Calculated properties

Within r2SCAN+rVV10, the reaction Ta(NMe2)5 → Ta(NMe2)4* + NMe2* (Ta(NMe2)5 = pentakis(dimethylamido)tantalum) at a full inhibitor layer of bis(dimethylamino)dimethylsilane (bound by SiMe2(NMe2)2 → SiC6H17N2* + ½ H2; 1.9 per nm²) on bare Ru(0001) (1.57 nm² cell) (remark: an unconfirmed saddle; the inhibitors move aside, over an unknown barrier) is found to have a net Bader charge of the reacting Ru atom at the TS of -0.04 e, a net Bader charge of the reacting Ta atom at the TS of 2.49 e and a net Bader charge of the reacting N atom at the TS of -1.09 e.